Simulation summary

1. Zn2PaI8 (C2/m, monoclinic): HSE06 calculated band gap Eg 3.2 eV
2. LaNb2O6Cl (Pnma, orthorhombic): r2SCAN E_f -3.1 eV atom⁻¹
3. Ba2Pd2Ag15 (R-3m, rhombohedral): r2SCAN colour parameter L* 84, redness (a*) 1, CIELAB yellow-blue coordinate b* 8, CIELAB chroma C* 8
4. NbNiCuZn (P4mm, tetragonal): r2SCAN colour parameter L* 77, redness (a*) 7, CIELAB yellow-blue coordinate b* 8, CIELAB chroma C* 11
5. C8H6N2O (P21/c, monoclinic): r²SCAN+rVV10 mean C Bader volume 9.7 Å^3, mean H Bader volume 5.6 Å^3, mean O Bader volume 18.1 Å^3, mean N Bader volume 14.4 Å^3
6. Pt5ZnTe (P4/mmm, tetragonal): r2SCAN first-neighbor distance r(Pt–Te) 2.70 Å, shortest Pt–Pt distance 2.75 Å, first-neighbor distance r(Pt–Zn) 2.75 Å
7. K2Os3WO12 (Cm): r2SCAN hole effective mass along the b axis 1.1 m_0, effective hole mass along a direction tilted 14° from the normal to the b–c plane 7.5 m_0, mh at 14° to [001] 22 m_0
8. Ga2GeTe (I-42d): r²SCAN+rVV10 single-crystal elastic constant C11 86.4 GPa, single-crystal elastic constant C12 40.5 GPa, single-crystal elastic constant C13 39.3 GPa, single-crystal elastic constant C33 88.9 GPa, single-crystal elastic constant C44 42.8 GPa, single-crystal elastic constant C66 42.9 GPa
9. ordered LaRh2Sb0.5As1.5 (P-4m2, tetragonal): r2SCAN cell volume per atom 19 Å³ per atom
10. RbKCrS3 (C2/c, monoclinic): r²SCAN+rVV10 E_f -1.1 eV atom⁻¹
11. AgSbS2 (Fdd2, orthorhombic): r²SCAN shifted to the HSE06 gap refractive index extrapolated to infinite wavelength 3.55, ion-clamped dielectric constant 12.6, refractive index at 589 nm 4.42, birefringence in the long-wavelength limit 0.356, birefringence at 589 nm 0.850, direct optical absorption onset E_onset at 1 μm⁻¹ 1.27 eV [lab value: AgSbS2 (miargyrite, C2/c): size of the birefringence = 0.45 (at 589 nm)]
12. RhSi4As4 (P1, triclinic): r2SCAN single-crystal elastic constant C45 6.6 GPa, single-crystal elastic constant C46 8.9 GPa, single-crystal elastic constant C56 -1.1 GPa
13. Ti5MnRh4 (P4/mmm, tetragonal): r2SCAN G-modulus 73.0 GPa, elastic modulus 195 GPa, Poisson coefficient 0.33, ρ_calc 8.14 g/cm3, modulus of hydrostatic compression 195 GPa, universal elastic anisotropy (AU) 0.31
14. C10H16N2O8 (P-1, triclinic): r²SCAN+rVV10 Pugh's ductility index (B/G) 2.71, compressional wave velocity 4.44 km s⁻¹, shear wave velocity 2.21 km s⁻¹, average acoustic velocity 2.48 km s⁻¹, Debye temperature 364 K, minimum phonon thermal conductivity 1.2 W m-1 K-1
15. WP4O12 (C2/c, monoclinic): r²SCAN+U single-crystal elastic constant C44 15.8 GPa, single-crystal elastic constant C55 12.8 GPa, single-crystal elastic constant C66 77.1 GPa, single-crystal elastic constant C15 13.7 GPa, single-crystal elastic constant C25 2.2 GPa, single-crystal elastic constant C35 -7.6 GPa
16. Rb3AgMn2Br8 (P-3m1): r²SCAN+U+rVV10 calculated min. direct gap 2.99 eV
17. La2NiRhBi4 (P-4m2, tetragonal): r²SCAN+rVV10 ρ × λ (worst axis) 43.1 ×10⁻¹⁶ Ω m²
18. NiPtGa (P63/mmc): r2SCAN unscreened free-carrier plasma energy ħω_p 4.84 eV, smallest principal value of unscreened ħω_p 3.19 eV, lowest bulk plasmon energy 14.16 eV, plasmonic quality factor −ε1/ε2 at 633 nm 0.08, total solar absorptance of an opaque surface 40 %, visible light transmittance of a 10 nm film 23 %
19. LaCo6Zn6 (Immm, orthorhombic): r2SCAN G-modulus 46.8 GPa, elastic modulus 124 GPa, Poisson coefficient 0.32, ρ_calc 8.08 g/cm3, modulus of hydrostatic compression 116 GPa, universal elastic anisotropy (AU) 2.0
20. ordered Mg0.5Hg0.5Se0.5S0.5 (R3m, rhombohedral): HSE06 calculated band gap Eg 1.2 eV
21. AcZrSbO6 (P-31c, trigonal): r²SCAN+SOC VB spin splitting 0.00 meV, spin-splitting coefficient αVB 0.00 eV Å, spin splitting ΔCB 0.00 meV, conduction-band spin-splitting coefficient α 0.00 eV Å
22. AgInTeSe (Cc, monoclinic): r²SCAN+rVV10 ∂Eg/∂p 38.0 meV/GPa, calculated V(dE_g/dV) -1.84 eV, calculated rate of change of the minimum vertical gap with the natural logarithm of volume -1.84 eV, modulus of hydrostatic compression 48.6 GPa
23. MnPd3In2 (P4/mmm, tetragonal): r2SCAN first-neighbor distance r(Mn–Pd) 2.73 Å, first-neighbor distance r(Pd–In) 2.80 Å
24. RbNa2I3 (Immm, orthorhombic): r²SCAN+rVV10 first-neighbor distance r(Na–I) 3.07 Å, first-neighbor distance r(Rb–I) 3.79 Å